With DFT-PBEsol, we obtain for a neutral barium-site vacancy (VBa) in BaGd$_{2}$O$_{4}$ (Fd$\bar{3}$m) (supercell of 28 atoms) a mean outward NN displacement Δr around the defect of 0.104 Å and a maximum host-atom displacement of 0.107 Å.

With DFT-PBEsol, we obtain for a (010)-oriented surface of NbCrTe$_{5}$ (P2$_{1}$/m) (5.7 Å thick film) a net spin moment of 0.43 μB/atom.

With DFT-PBEsol, we obtain for a neutral bismuth-site vacancy (VBi) in a sheet of Bi$_{2}$S$_{2}$Se (supercell of 35 atoms) (remark: doubtful) a work function Φ of 6.33 eV.

With DFT-PBEsol, we obtain for a (111)-oriented surface of cubic SmH$_{2}$ (9.4 Å thick film) a D(E) averaged from about 0.2 eV below to about 0.2 eV above E$_{F}$ of 2.865 states/eV per atom, an electron spin polarization in an energy window around E$_{F}$ of 95.93 % and a largest local magnetic moment (spin contribution) of 5.363 μB.

With DFT-r2SCAN, we obtain for a neutral Sb vacancy in Ti5In2Sb (I4/mmm) (32-atom cell, from the pure elements) a formation energy of 5.19 eV.

With DFT-HSE06, we obtain for Ti$_{5}$CuNi$_{2}$ (I4/mmm) a polycrystalline shear modulus in the Voigt-Reuss-Hill approximation of 25.13 GPa, an E$_{Hill}$ of 71.16 GPa, a largest normal-mode wavenumber at the simulation cell's Brillouin-zone center of 285.5 cm-1, a Poisson's ratio (Hill) of 0.416, a longitudinal wave velocity of the polycrystalline aggregate of 5.362 km s⁻¹ and a S-wave velocity of the polycrystalline material of 2.035 km s⁻¹.

Calculations on Ir$_{2}$CuPd (F222) with DFT-HSE06 yield a mean atomic volume of 13.6 A^3/atom.

Calculations on Mg$_{12}$S$_{10}$TeSe (C2) with DFT-PBEsol yield a largest normal-mode wavenumber at the simulation cell's Brillouin-zone center of 366.5 cm-1 and an enthalpy of mixing ΔH$_{mix}$ from the C222 end members Mg$_{6}$S$_{5}$Se and Mg$_{6}$S$_{5}$Te of 0.870 meV/atom.

With DFT-PBEsol, we obtain for a (100)-oriented surface of Cd$_{2}$SnGeAs$_{4}$ (I$\bar{4}$2m) (8.8 Å thick film) a VBM depth below vacuum of 4.84 eV.

Calculations on a (10$\bar{1}$0)-oriented surface of CoPtF$_{6}$ (R$\bar{3}$) (7.2 Å thick film) with DFT-r2SCAN yield a net spin moment of 0.47 μB/atom.

With PBEsol+D3(BJ), we obtain for sulfur replacing phosphorus (SP) (site 6 of 6) in In$_{7}$P$_{6}$As (R3m) (with 16.7% sulfur) a calculated occupied-unoccupied gap of 0.000 eV.

With r2SCAN+rVV10, we obtain for V$_{5}$MoMn$_{4}$ (P4/mmm) a ΔH$_{f}$ of -0.14 eV per atom.